First-principles data

[r2SCAN+U] monoclinic NiV(PO4)2 in P21/m, T = 300 K: lattice thermal conductivity (a) = 12 W/(m K), lattice thermal conductivity (b) = 9.2 W/(m K), lattice thermal conductivity (c) = 9.7 W/(m K)